Simulation summary

r²SCAN+rVV10 gives the (021) surface of Sc4N (C2/c) a WF of 3.39 eV.

r2SCAN predicts that the (101) surface of Er2Al (Pnma) has a WF of 3.41 eV.

r²SCAN+rVV10 predicts that the Zn2NiTi3(10-11) surface (P-3m1) has a WF of 3.82 eV.

r2SCAN gives the Zn2Au8Sb(10-14) surface (R-3c) a WF of 4.74 eV.

r2SCAN gives the In5AgRh6(021) surface (Cmmm) a WF of 4.48 eV.

r2SCAN predicts that the Zn4Rh3Ni(103) surface (P4/mmm) (no spin) has a WF of 4.63 eV.

r2SCAN gives the (010) surface of Sc2AgTe (Cmcm) a WF of 3.81 eV.

PBEsol gives the (001) surface of SrIr2Ge2 (I4/mmm) a WF of 1.84 eV.

r2SCAN gives the Sn2Th(021) surface (Cmcm) a WF of 4.31 eV.

r2SCAN predicts that the (221) surface of GaAl3 (Pm-3m) has a WF of 4.14 eV.

r²SCAN+rVV10 predicts that the (103) surface of Hf4RhCu (P4/mmm) has a WF of 4.24 eV.

r2SCAN predicts that the Ga2ErSm2(111) surface (P4/mbm) has a WF of 3.48 eV.